Calculations on AgMg₂GaTe₄ (I4̄2m, #121) with hybrid DFT (HSE06) yield a calculated E_gap of 2.15 eV.
In experiments on CdSiP2 (I-42d), the band gap is 2.21 eV (chalcopyrite, 300 K, pseudodirect, undoped). Calculations on CdSiP₂ chalcopyrite with hybrid DFT (HSE06) yield a calculated E_gap of 2.01 eV.